DFT-PBEsol gives BaIn2Te4(100) surface [I422] (12.7 Å film) an ionization energy of 5.4 eV.
DFT-HSE06 predicts that CdHg2S3(100) surface [Imm2] (8.3 Å film) has an ionization energy of 6.3 eV.
WC gives the (010) surface of Sn2Te5 [C2/m] (8.6 Å film) an ionization energy of 4.7 eV.
r²SCAN+rVV10 gives an atomically thin sheet of CaITeTl [R3m] (2 layers) (remark: doubtful) an ionization energy of 6.2 eV.
DFT-PBEsol predicts that Cu2S3Zr(100) surface [C2/m] (9.1 Å film) has an ionization energy of 4.9 eV.
TM gives H6RuSr2(110) surface [Fm-3m] (8.0 Å film) an ionization energy of 3.9 eV.
TASK gives a (11-20) film of InAl2NAs2 (about 8 Å thick (on the ordered crystal's own axes), with Sb for the outermost As) an ionization energy of 5.4 eV.
AM05 predicts that Hg2Se3Te2Zn3(11-20) surface [R3m] (6.3 Å film) has an ionization energy of 5.2 eV.
DFT-r2SCAN gives BiCaClO2(110) surface [P2_1/m] (10.2 Å film) an ionization energy of 6.5 eV.
DFT-r2SCAN gives the (100) surface of NaAuI3 [C2/m] (11.0 Å film) an ionization energy of 6.0 eV.
rev-vdW-DF2 gives an atomically thin sheet of zirconium trisulfide (ZrS3) [P2_1/m] (2 layers) an ionization energy of 6.1 eV.
DFT (LDA) gives N2OZr2(101) surface [I4/mmm] (11.3 Å film) an ionization energy of 5.3 eV.
DFT-r2SCAN gives AgK2S4V(010) surface [Fddd] (12.8 Å film) an ionization energy of 5.0 eV.
DFT-PBEsol predicts that Cd3Mg2S3Se2(11-20) surface [R3m] (6.2 Å film) has an ionization energy of 5.8 eV.
DFT-PBEsol predicts that Br2Cl4Rb2Ti(100) surface [I4/mmm] (10.7 Å film) has an ionization energy of 6.7 eV.
DFT-PBEsol gives ordered Rb0.5K0.5C(010) surface [Pnma] (14.3 Å film) an ionization energy of 3.5 eV.